Within DFT (PBEsol), Mg2Zn5O7 [Imm2, No. 44] (Imm2 atomic arrangement with 48% mixed pairs) is found to have an energy per atom referenced to the Imm2-ordered phase with 29% unlike pairs of -3.612 meV atom⁻¹. Ga5Al2N7 [Imm2, No. 44] (Imm2 atomic arrangement with 43% mixed pairs) was studied in SOGGA (remark: doubtful: it includes the strain energy of another functional's geometry), where its energy per atom referenced to the Imm2-ordered phase with 29% unlike pairs equals -0.478 meV atom⁻¹.